DFT results

SiO$_{2}$ layer on Si(001) (model no. 3), Si dangling bond (backed by three Si, a centre of the Pb family) near the interface, 0.9 Å into the Si from interface 1, total charge 0, reaction: Si-H + HCl → Si-Cl + H2; r2SCAN + transition-state theory with a kT/h prefactor (remark: one path at one site in one model; not checked against measurements); log10 k$_{f}$ (k$_{f}$ in s⁻¹, ZPE-corrected) at 125 °C 2.8; log10 k$_{f}$ (k$_{f}$ in s⁻¹, ZPE-corrected) at 400 °C 7.1; log10 of the ZPE-corrected reverse rate constant in s⁻¹ at 125 °C -8.0; log10 of the ZPE-corrected reverse rate constant in s⁻¹ at 400 °C 0.8
oxygen vacancy near the GeO$_{2}$/Ge(001) interface, 5.1 Å into the amorphous GeO2 from interface 2, total charge +1, reaction: among the atoms of Ge-H-Ge, a step that breaks Ge-H and forms O-H; r2SCAN + transition-state theory with a kT/h prefactor (remark: one path at one site in one model; a more direct path may be much lower; more than one step, with one saddle converged; not checked against measurements); log10 k$_{f}$ (k$_{f}$ in s⁻¹, ZPE-corrected) at 125 °C -16.8; log10 k$_{f}$ (k$_{f}$ in s⁻¹, ZPE-corrected) at 400 °C -4.5; log10 of the ZPE-corrected reverse rate constant in s⁻¹ at 125 °C -13.0; log10 of the ZPE-corrected reverse rate constant in s⁻¹ at 400 °C -2.2
Si3≡Si• dangling bond near the HfSiO$_{4}$/Si(001) interface, 0.6 Å into the Si from interface 1, the upper (001) face of Si against HfSiO4, total charge 0, reaction: among the atoms of Si• + HCl, a step that breaks Cl-H and forms Si-H; LC-ωPBE + transition-state theory with a kT/h prefactor (remark: one path at one site in one model; a more direct path may be much lower; not checked against measurements); log10 k$_{f}$ (k$_{f}$ in s⁻¹, ZPE-corrected) at 125 °C 10.7; log10 k$_{f}$ (k$_{f}$ in s⁻¹, ZPE-corrected) at 400 °C 11.8
Ge•(Si₂Ge) dangling bond near the relaxed Si$_{0.5}$Ge$_{0.5}$(001)/SiO$_{2}$ boundary, 1.4 Å into the Si0.5Ge0.5 from interface 1, total charge 0, reaction: Ge• + HF → Ge-F + H; HISS + transition-state theory with a kT/h prefactor (remark: one path at one site in one model; the released atom ends up bonded, not free; not checked against measurements); log10 k$_{f}$ (k$_{f}$ in s⁻¹, ZPE-corrected) at 125 °C -9.8; log10 k$_{f}$ (k$_{f}$ in s⁻¹, ZPE-corrected) at 400 °C -0.3; log10 of the ZPE-corrected reverse rate constant in s⁻¹ at 125 °C -3.0; log10 of the ZPE-corrected reverse rate constant in s⁻¹ at 400 °C 3.8